Compound	Space group	Method	Result
TiSe2	R-3m	r²SCAN+rVV10	bulk elastic modulus 34 GPa
LaNa3S3	R-3	HSE06	calculated electronic band gap 4.12 eV